{"compound": "α-gallium nitride", "system": "F–Al defect pair (F_N–Al_Ga), charge 0", "method": "r2SCAN", "remark": "such values missed their lab check", "defect-induced change in the 1s binding energy of one nitrogen atom 3.7 Å from the center of the defect (initial-state model, relative to the perfect crystal) [eV]": 0.09, "defect-induced change in the 1s binding energy of one nitrogen atom 3.9 Å from the center of the defect (initial-state model, relative to the perfect crystal) [eV]": -0.22, "defect-induced change in the 1s binding energy of one nitrogen atom 4.4 Å from the center of the defect (initial-state model, relative to the perfect crystal) [eV]": 0.34, "defect-induced change in the 1s binding energy of one nitrogen atom 4.6 Å from the center of the defect (initial-state model, relative to the perfect crystal) [eV]": -0.18, "defect-induced change in the 1s binding energy of one nitrogen atom 4.7 Å from the center of the defect (initial-state model, relative to the perfect crystal) [eV]": -0.28}
{"compound": "adsorbed SiH₃SiHSiH₃ on the silicon-terminated (111) surface of NiSi₂ already bearing 1.7 PF₃ per square nanometer", "system": "1.15 nm² cell", "method": "r2SCAN+rVV10//rev-vdW-DF2", "remark": "the same calculation in rev-vdW-DF2 missed its lab check on clean surfaces; an adsorbed state may be short-lived", "E_form using SiH₄ gas and H₂ gas as references [eV]": -1.01, "adsorption energy difference from the bare surface (positive if weaker) [eV]": -0.11}
{"compound": "zinc-blende ZnSe", "space_group": "F-43m", "system": "P on Se's site, net spin 0 μB at charge +1 and 1 μB at charge 0", "method": "HISS", "remark": "this method missed its lab check", "donor level (+/0) above E_v [eV]": 0.43, "donor ionization energy (+/0) [eV]": 2.43}
{"compound": "wurtzite AlN with Ca on 8.33% of the cation sites and Ti on 8.33% of the cation sites", "system": "(0001) film at +1% biaxial strain, one quasi-random Al40Ca4Ti4N48 cell, lowest unconstrained path found for polarization reversal in 48 formula units", "method": "r2SCAN", "remark": "not checked against measurements", "polarization switching barrier [meV per formula unit]": 66.8}
{"compound": "amorphous In-Zn oxide (In:Zn = 1:1)", "system": "O atom (bonded to 3 In; 2.57 Å from the defect) at interstitial H (charge -1; as a hydroxyl; nearest metals In at 2.6 Å, In at 2.7 Å, In at 3.2 Å, In at 3.2 Å and In at 3.4 Å)", "method": "HSE06 on r2SCAN geometries", "remark": "such values missed their lab check; a learned potential made the glass; it may ionize in a larger cell; metals trap two of the electrons, and in HSE06 such forms are almost never as stable as charge +1", "C_Q (e²qQ/h) of ¹⁷O [MHz]": 5.26}
{"compound": "perovskite SrHfO3 with 1 Cd for Sr in 8 formula units", "system": "stress-free, space group P-4m2, pseudocubic axes a ≤ b ≤ c, single domain at 0 K and fixed strain", "method": "r2SCAN+rVV10 with PBEsol's Born charges and ε∞", "remark": "this method missed its lab check", "average static permittivity ⟨ε_s⟩": 34.6, "a-axis static dielectric constant": 34.2, "static relative permittivity along the b axis": 34.2, "total (ionic + electronic) dielectric constant in the c direction": 35.3}
{"compound": "TaBr₅* + H* → TaBr₄* + HBr* on Al-terminated Al₃Ta(110) with a H precoverage of 17.2 per nm²", "system": "1.4 nm² cell", "method": "r2SCAN+rVV10//rev-vdW-DF2", "remark": "the same calculation in rev-vdW-DF2 missed its lab check on clean surfaces' barriers; the surface itself rearranges; the layer rearranges into a higher form than its reference, and a lower one may exist; it may split as it lands; the barrier may be too high, as the path starts above the reactants' lowest state; close to its periodic image, so may depend on the cell's size; the search may have missed a lower arrangement of the layer; may include a further rebuilding of the surface; the path's real top is probably higher; only an estimate, as no saddle converged", "activation energy relative to the separately adsorbed reactants [eV]": 3.53}
{"compound": "α-Al2O3", "space_group": "R-3c", "system": "C on O's site, net spin 2 μB at charge 0 and 1 μB at charge -1", "method": "DD-r2SCAN", "mass-weighted displacement ΔQ between charge states 0 and -1 [amu^½ Å]": 1.53, "maximum ionic displacement between the 0 and -1 charge states [Å]": 0.11}
{"compound": "As dangling bond with two Ga and one Al back bonds near the interface between Al₂O₃ and As-terminated GaAs(001)", "system": "1.0 Å into the GaAs from interface 2, the lower As-terminated (001) face of GaAs against Al2O3, total charge 0, reaction: As-H + H2O → As-OH + H2", "method": "r2SCAN + harmonic transition-state theory", "remark": "one path at one site in one model; more than one step, with one saddle converged; only H's modes are counted; no tunnelling; not checked against measurements", "factor by which the forward reaction is faster with hydrogen than with deuterium at 125 °C": 1.0, "factor by which the forward reaction is faster with hydrogen than with deuterium at 400 °C": 1.2, "ratio of reverse rate constants for H and D, k_r(H)/k_r(D), at 125 °C": 1.1, "ratio of reverse rate constants for H and D, k_r(H)/k_r(D), at 400 °C": 1.4}
{"compound": "a-Si₂N₂O with 1.7 NH₂/nm², 3.4 OH/nm² and 3.4 NH/nm²", "system": "surface N atom (bonded to 2 Si, and to O of the adsorbate; 2.8 Å below the adsorbate-free surface's top heavy atom) beside adsorbed atomic O, coverage 0.85 per nm²", "method": "r2SCAN ΔSCF on r2SCAN+rVV10 geometries", "remark": "its lab check passed, but had no case like this; one small patch, and a learned potential made the glass; the surface is metastable, as it has a lower form; a bond of the surface opens", "N 1s binding energy (referenced to the vacuum level of the adsorbate-free surface, calibrated to one measured line) [eV]": 403.61, "N 1s chemical shift referenced to the substrate's own N 1s line [eV]": 1.41, "N 1s CLS in the initial-state approximation, relative to the substrate peak [eV]": 1.36, "N 1s XPS shift due to final-state effects, measured from the substrate's own peak [eV]": 0.05}
{"compound": "amorphous HfO₂ capacitor with W(110) electrodes and 6.2 excess O atoms per nm²", "system": "interstitial H (1.2 Å outside the electrode's outer plane; nearest its centre are H at 0.0 Å, W at 1.9 Å and W at 1.9 Å) in a stack", "method": "PBEsol on r2SCAN geometries", "remark": "atoms' shifts narrowly missed their lab check; one small model of the interface; the stack has a lower, rebuilt form", "defect-induced W 4f BE shift without final-state effects (one atom 1.9 Å from the defect center, lower signed value of the 2 site types there) [eV]": 0.04, "initial-state W 4f core-level shift (CLS) in binding energy due to the defect for a single atom at 1.9 Å from its centre (higher in value of 2 inequivalent sites there) [eV]": 0.12, "W 4f ΔBE due to the defect (initial state, single atom, r = 2.5 Å from the defect centre) [eV]": 0.00, "mean defect-induced chemical shift of the oxygen 1s binding energy (initial state, 2 atoms at 2.5 Å from the defect centre) [eV]": -0.02, "O 1s ΔBE due to the defect (initial state, single atom, r = 2.8 Å from the defect centre) [eV]": -0.09, "defect-induced O 1s BE shift without final-state effects (one atom 2.9 Å from the defect center, lower signed value of the 2 site types there) [eV]": -0.43}
{"compound": "cubic boron nitride", "system": "Ni substitutional on B, charge +1, spin 1, about Cs symmetry, nucleus: N with 3 B at 1.53 to 1.55 Å and 1 Ni at 1.77 Å, 1.77 Å from the atom with the most spin", "method": "DD-PBE0 on HSE06 geometries", "isotropic part of the nitrogen-14 hyperfine tensor [MHz]": 9.04, "¹⁴N dipolar HFCC A_dip (A∥ = A_iso + 2A_dip) [MHz]": 7.26, "C_Q(¹⁴N) [MHz]": 0.42, "spin density integrated over the atom's Voronoi cell [electrons]": 0.253}
{"compound": "cubic Al₃GaP₄", "space_group": "P4̄3m", "system": "Ta substitutional on Al, an ordered alloy, with the pure elements as reservoirs", "method": "HSE06", "remark": "a hybrid suits this metal reservoir poorly; not checked against measurements", "formation energy for E_F in the middle of the band gap [eV]": 2.51, "stable charge state q at midgap E_F [e]": 1, "defect formation energy of the +2 charge state for E_F at the valence band edge [eV]": 0.80, "defect formation energy of the +1 charge state for E_F at the valence band edge [eV]": 1.36, "defect formation energy of the 0 charge state for E_F at the valence band edge [eV]": 2.62}
{"compound": "bare m-ZrO₂(1̄11) surface", "system": "C atom (bonded to H and 2 C; one of 4 alike) of intact adsorbed benzotriazole, coverage 0.75 per nm²", "method": "PBEsol ΔSCF on r2SCAN+rVV10 geometries", "remark": "not checked against measurements", "core-level C 1s binding-energy shift (relative to C bonded to H and 2 C in gaseous benzotriazole, a mean over 4 such atoms) [eV]": 0.14}
{"compound": "β-Si₃N₄(0001) surface with 6.0 NH₂ groups and 6.0 NH groups per nm²", "system": "etch step (*N)2(*NH)SiCl + HCl(g) + H2O(g) → (*N)(*NH)SiCl2 + *NH + H2O(g) (HCl breaking the Si-N back bond (to *N), with H2O as the proton's relay), 1.50 nm² cell", "method": "r2SCAN+rVV10", "remark": "this method missed its lab check on barriers; a higher saddle may lie on the way", "relative TS energy (separated reactants = 0) [eV]": 1.39, "reverse activation energy from an intermediate [eV]": 0.23}
{"compound": "an adlayer of Cp on Al-terminated Ni2Al3(10-11)", "system": "1.93 nm² cell", "method": "optB88-vdW//rev-vdW-DF2", "remark": "not checked against measurements", "average formation energy per adsorbate with respect to CH₄ and H₂ gases, 0.5 adsorbates/nm² [eV]": 4.24, "average formation energy per adsorbate with respect to CH₄ and H₂ gases, 1.0 adsorbates/nm² [eV]": 4.32, "average formation energy per adsorbate with respect to CH₄ and H₂ gases, 1.6 adsorbates/nm² [eV]": 4.38, "average formation energy per adsorbate with respect to CH₄ and H₂ gases, 2.1 adsorbates/nm² [eV]": 4.43, "average formation energy per adsorbate with respect to CH₄ and H₂ gases, 2.6 adsorbates/nm² [eV]": 4.56, "average formation energy per adsorbate with respect to CH₄ and H₂ gases, 3.1 adsorbates/nm² [eV]": 4.66}